Calculated properties

PBEsol predicts that the W solute–vacancy exchange jump into a neighboring Al site of Al (aluminium) [Fm-3m] (jump distance 2.83 Å, fractional displacement (0, 0.5, 0.5)) (remark: not checked against measurements) has a migration energy Em of 2.15 eV.

transition-state theory on rev-vdW-DF2//r2SCAN+rVV10 gives (cyclopentadienyl)tris(dimethylamido)hafnium adsorbed on a full inhibitor layer of bis(dimethylamino)dimethylsilane (bound by SiMe2(NMe2)2 → SiC6H17N2* + ½ H2; 1.9 per nm²) on Ru (0001), bare (in-plane cell area 1.57 nm², pressure of the gas 10 Pa) (remark: not checked against measurements; with estimated vibrations) a base-10 logarithm of the equilibrium fractional coverage of the intact adsorbate at 250 °C, without reactions of -9.8.

transition-state theory on rev-vdW-DF2//r2SCAN+rVV10 predicts that the reaction O-H* + MoO2Cl2 → O-MoO2Cl* + HCl at a full inhibitor layer of hexanethiol (bound by HexSH + OH* → C6H13S* + H2O; 4.5 per nm²) on amorphous Al₂O₃ with 7.2 OH/nm² (in-plane cell area 1.11 nm², pressure of the gas 10 Pa) (remark: not checked against measurements; one patch of a glass that a learned potential made; the slab has a lower form; with estimated vibrations) has a base-10 logarithm of the unimolecular rate constant from the adsorbed state in s⁻¹ at 400 °C of 2.4.

optB88-vdW//rev-vdW-DF2 predicts that CH₃OH* → CH₃* + OH* on Mo(110) precovered with 7.1 F atoms/nm² (cell cross-section 1.12 nm^2) (remark: the same calculation in rev-vdW-DF2 missed its lab check on clean surfaces' barriers; the layer rearranges into a higher form than its reference, and a lower one may exist; the barrier may be too high, as the path starts above the reactants' lowest state) has a reverse barrier referenced to the products adsorbed separately of 2.43 eV.

CCSD(T)//ωB97X-D3(BJ) predicts that the gas-phase dissociation AlH2(SiMe3) → AlH2 + SiMe3 (remark: not checked against measurements) has a bond cleavage energy at 0 K of 2.95 eV.

r2SCAN with semicore states gives an O atom (bonded to 1 In, 1 Ga and 1 Zn at 1.90 to 2.12 Å) in low-density a-InGaZnO₄ (ρ = 4.75 g/cm³) (quenched structure 5, no defects) (remark: such values missed their lab check; a learned potential made the glass) a C_Q (e²qQ/h) of ¹⁷O of 5.69 MHz.

HSE06 on r2SCAN geometries gives an O atom (neighbours Ga at 1.83 Å (which has 4 O), Ga at 1.85 Å (4 O), Ga at 2.12 Å (5 O); 3.38 Å from the defect) at an O vacancy holding one H (charge -1; as H on metal; the missing O was bonded to 3 Ga; nearest metals Ga at 1.8 Å, Ga at 1.9 Å, Ga at 2.4 Å, Ga at 3.3 Å and Ga at 3.6 Å) in Ga₂O₃ with an amorphous structure (remark: such values missed their lab check; a learned potential made the glass; metals trap two of the electrons, and in HSE06 such forms are almost never as stable as charge +1) a C_Q (e²qQ/h) of ¹⁷O of 5.07 MHz and an asymmetry parameter of the nuclear quadrupole interaction of 0.51.

rev-vdW-DF2 predicts that the sublimation Zn2(C8H18NO)2(Et)2(s) → Zn2(C8H18NO)2(Et)2(g) (C8H18NO has SMILES CC(CN(C)C)C(C)(C)[O-]) (molecular crystal, sp. gr. P21/c, Z(primitive) = 2) (remark: this method missed its lab check on differences between like compounds) has a change in zero-point vibrational energy (ZPVE) upon sublimation of -2.3 kJ mol⁻¹.